Simulation summary

Formula	System	Theory	Average QTAIM atomic charge of Tb [e]	Average QTAIM atomic charge of Hf [e]	Average QTAIM atomic charge of Zr [e]	Average QTAIM atomic charge of O [e]
monoclinic Hf₀.₅Zr₀.₅O₂, space group P21/c, doped with terbium (18.8% of cation sites) and containing 4.69% compensating oxygen vacancies	0 GPa, Hf₁₃Zr₁₃Tb₆O₆₁ quasirandom supercell, single configuration	r2SCAN+rVV10	2.20	2.72	2.66	-1.36